DFT results

Compound  Symmetry  Theory  σ_abs/V for a small spherical nanoparticle in water at λ = 400–700 nm [μm²/μm³]  σ_abs/V for a small spherical nanoparticle in water at λ = 700–1350 nm [μm²/μm³]
Y₂Ir₄AlSi₃  P4̄m2  DFT (r2SCAN)  17  6.4